crystal; space group; method; V/N [Å3/atom]
Ca3MgSe4; P4/mmm, No. 123; HSEsol; 24.2